DFT results

LAK on r2SCAN geometries predicts that the O atom (of those within 4 Å) whose 1s level changes most at an O vacancy holding one H (charge +1) in amorphous In-Ga-Zn oxide (In:Ga:Zn = 2:1:3) (remark: such values missed their lab check; a learned potential made the glass; some sites include a lasting rearrangement of the glass) has an absolute value of C_Q(¹⁷O), averaged over 21 sites of 2.62 MHz, a minimum absolute nuclear quadrupole coupling constant C_Q of oxygen-17 among 21 sites of 0.80 MHz, a largest absolute ¹⁷O quadrupole coupling constant C_Q among 21 sites of 5.25 MHz and a standard deviation (1σ) of the magnitude of the ¹⁷O quadrupolar coupling constant C_Q over 21 sites of 1.25 MHz. HSE06 ΔSCF on r2SCAN+rVV10 geometries predicts that a C atom (in C10H24N3W; bonded to N and 3 C; one of 2 alike) of reacted W(NtBu)2(NMe2)2 (split into C10H24N3W (on Al and N) and C2H6N (on Al)) on clean AlN(10-10) slab (surface coverage 0.59 nm⁻²) (remark: not checked against measurements; other products may be lower) has a core-level C 1s binding-energy shift (relative to C bonded to N and 3 C in gaseous W(NtBu)2(NMe2)2) of 0.22 eV. DFT (r2SCAN) gives Cl trapped at a vacancy of C in Mo2C [Pbcn] (Cl next to 6 Mo, including the vacancy's formation, Cl taken from HCl with release of H2, removed C referred to the pure element) (remark: not checked against measurements) a solution energy E_sol excluding zero-point energy of 5.41 eV and an E_sol (with ZPE) of 5.42 eV. optB88-vdW//rev-vdW-DF2 predicts that the reaction Ni(EtCp)2(g) + 4 SiH2I2(g) → NiSi2(s) + 2 cyclo[C(CHCH3)CHCHCHCH](g) + 2 SiI4(g) + 5 H2(g) (remark: this method missed its lab check, putting depositions too far uphill) has a ΔE_rxn (electronic) of 0.25 eV, a ΔG at 200 °C with each gas at 1 bar of -2.16 eV, a ΔG at 300 °C with each gas at 1 bar of -2.57 eV and a ΔG at 400 °C with each gas at 1 bar of -3.00 eV.